## gaseous InH2(PH3), name: dihydrido(phosphine)indium
ωB97X-D3(BJ) results
center–ligand internuclear distance R(In–H): 1.742 Å
d(In–P): 2.724 Å
angle H-In-H: 121 degrees
hydrogen–indium–phosphorus angle: 96 degrees

## gaseous InHMe, name: hydrido(methyl)indium
ωB97X-D3(BJ) results
center–ligand internuclear distance R(In–H): 1.760 Å
d(In–C): 2.175 Å
carbon–indium–hydrogen angle: 119 degrees

## gaseous InH2Cl⁻, doublet, anion of: chlorodihydridoindium
ωB97X-D3(BJ) results
center–ligand internuclear distance R(In–H): 1.779 Å
d(In–Cl): 2.496 Å
smallest ∠(Cl–In–H): 104 degrees
largest Cl–In–H bond angle: 105 degrees
angle H-In-H: 114 degrees

## gaseous InH(OiPr)⁺, singlet, cation of: hydrido(isopropoxo)indium
ωB97X-D3(BJ) results
center–ligand internuclear distance R(In–H): 1.645 Å
d(In–O): 1.888 Å
hydrogen–indium–oxygen angle: 173 degrees